a-InGaZnO4 obtained at a quenching rate of 3 K ps⁻¹, O atom (bonded to 3 In and 1 Ga; 3.42 Å from the defect) at an O vacancy holding one H (charge +1; as H on metal; the missing O was bonded to 2 In, 1 Ga and 1 Zn; nearest metals In at 2.1 Å, Zn at 2.2 Å, Ga at 2.2 Å, In at 2.8 Å and Ga at 3.3 Å)
functional: DFT-r2SCAN
remark: not checked against measurements; a learned potential made the glass; includes a lasting rearrangement of the glass; without the cell's charged background, about 0.2 eV higher per unit of positive charge; with the core hole its sign may differ
initial-state ΔBE(O 1s) vs. the O mean in the defect-free film: -0.05 eV
initial-state O 1s core-level binding energy shift relative to the same atom in the defect-free structure: -0.10 eV